Computed values

## CsTeSe3 (space group P2_1/c), bromine incorporated on the selenium sublattice (BrSe), 4e (0.35, 0.01, 0.71)
DD-RSH-CAM results
remark: further charges may be stable
transition level above valence band (+1/-1): 0.56 eV
transition level below conduction band (+1/-1): 0.93 eV

## BiPoCl (space group P3m1)
r2SCAN+rVV10 results
nearest neighbours (Bi–Cl): 3.02 Å
nearest neighbours (Bi–Po): 3.08 Å

## monoclinic HfO2, calcium–vacancy complex (CaHf–VO)
DFT-HSE06 results
remark: the host may rearrange around Ca_Hf–v_O(+2); a lower state of Ca_Hf–v_O(+2) may be missing; the host may rearrange around Ca_Hf(0)
binding energy (positive if they attract) (Fermi level at the host's own trapped hole's level): 0.88 eV

## VY3O7 (space group C222_1), (011) slab, terminated by O over O, O and 3 O, from the bulk band edges
DFT-HSE06 results
ionization energy: 7.14 eV